Simulation summary

GGA-PBEsol gives Yb2Co3NiSi4 (C222) a ΔH$_{mix}$ relative to YbNi$_{2}$Si$_{2}$ (I4/mmm) and YbCo$_{2}$Si$_{2}$ (I4/mmm) of 6.727 meV per atom.

TM gives Yb2CoNi3Si4 (C222) (remark: doubtful: it includes the strain energy of another functional's geometry) a ΔH$_{mix}$ relative to YbNi$_{2}$Si$_{2}$ (I4/mmm) and YbCo$_{2}$Si$_{2}$ (I4/mmm) of 7.031 meV per atom.

MACE-MPA-0 (machine-learned potential) predicts that YbCoNiSi$_{2}$ (ytterbium cobalt nickel silicide) (F222, no. 22) has a ΔH$_{mix}$ relative to YbNi$_{2}$Si$_{2}$ (I4/mmm) and YbCo$_{2}$Si$_{2}$ (I4/mmm) of 0.616 meV per atom.